Calculated properties

Formula  Space group  Case  Functional  Result
Hf2ZrTaO8  Amm2  uniaxial [010] strain of -3%  PBEsol  maximum distance from Zr to its first-shell neighbors 2.376 Å; strain averaged over the two transverse directions 1.132 %
monoclinic zirconium dioxide  P2_1/c  under biaxial strain of -0.75% in the (010) plane  LDA  maximum distance from Zr to its first-shell neighbors 2.212 Å; perpendicular strain ε⊥ along the (010) normal 0.565 %